Simulation summary

1. the reaction MoCp2Cl2* → MoCp2Cl* + Cl* on Mo(110) precovered with 24.0 B per nm², 1.75 nm² cell: rev-vdW-DF2 (remark: the search may have missed a lower arrangement of the layer) Mo-Cl separation at the saddle point for the dissociating bond 3.47 Å, magnitude of the imaginary frequency at the transition state in the rigid-slab approximation 34 cm-1, net QTAIM charge on the adsorbate in the transition state -0.08 e, ΔZPE‡ (forward) -0.03 eV
2. reaction MoOCl4* + H* → MoOCl3* + HCl* on Si-terminated Mo3Si(110) precovered with 14.8 H per nm², 1.35 nm² cell: rev-vdW-DF2 (remark: the barrier may be too high, as the path starts above the reactants' lowest state; the layer rearranges into a higher form than its reference, and a lower one may exist; the barrier may be too low, as DFT didn't follow the whole path) Mo-Cl separation at the saddle point for the dissociating bond 3.10 Å, dTS(Cl-H), forming bond 1.46 Å, magnitude of the imaginary frequency at the transition state in the rigid-slab approximation 129 cm-1, net QTAIM charge on the adsorbate in the transition state -1.10 e, ΔZPE‡ (forward) -0.09 eV